First-principles data

## alpha-quartz SiO$_2$ (space group P3$_2$21, trigonal), interstitial boron, net spin moment: 1 μB for charge 0, 0 μB for charge -1, metastable defect configuration for charge -1
DD-r2SCAN results
remark: one charge is never the lowest (negative U); a lower electronic state was found; such values missed their lab check
relaxation energy in charge state 0, from the equilibrium geometry of charge state -1: 2.78 eV
relaxation energy in charge state -1, from the equilibrium geometry of charge state 0: 2.21 eV

## ordered inverse spinel Zn$_2$SnO$_4$ (space group P4$_1$22, tetragonal), gallium incorporated on the tin sublattice
DD-RSH-CAM results
remark: the host's gap may be too wide; this method missed its lab check
E(+/-) - E$_{VBM}$: 2.03 eV
E$_{CBM}$ - E(+/-): 2.75 eV

## TaB$_2$ (space group P6/mmm, hexagonal), diffusion of interstitial tungsten
optB86b-vdW on r2SCAN geometries results
remark: not checked against measurements
migration energy in the (001) plane: 2.01 eV
upper bound on the 3D migration barrier: 3.37 eV
dissolution energy of W at the rate-limiting saddle point (reference: bulk tungsten): 11.97 eV
true interstitial energy above the ground-state configuration on a host lattice site: 0.50 eV
migration barrier for purely interstitial diffusion, without occupying a host lattice site: 2.66 eV

## otherwise Cl-saturated Ge(001)(2×1), reaction H2O(g) → OH* + H* (dissociative adsorption) at the two atoms of one dimer (bare Ge and bare Ge), 2.56 nm² slab cell
transition-state theory on RPBE//r2SCAN+rVV10 results
remark: r2SCAN+rVV10 missed its lab check on barriers
log10 r (r in s⁻¹ per free site), from the gas phase at 1 Torr and 300 °C: -2.9
log10 r (r in s⁻¹ per free site), from the gas phase at 1 Torr and 400 °C: -2.1
log10 r (r in s⁻¹ per free site), from the gas phase at 1 Torr and 500 °C: -1.6
log10 of the surface reaction rate constant in s⁻¹, starting from the adsorbed state, at 300 °C: 2.7
log10 of the surface reaction rate constant in s⁻¹, starting from the adsorbed state, at 400 °C: 4.2
log10 of the surface reaction rate constant in s⁻¹, starting from the adsorbed state, at 500 °C: 5.3